Task: estimate the AM05 result for Ti6Nb3FeCo2 (space group Cmmm) (remark: doubtful: it includes the strain energy of another functional's geometry).
Answer: energy relative to the composition-weighted average of Ti2NbCo and Ti2NbFe in their P4/mmm forms 5.025 meV per atom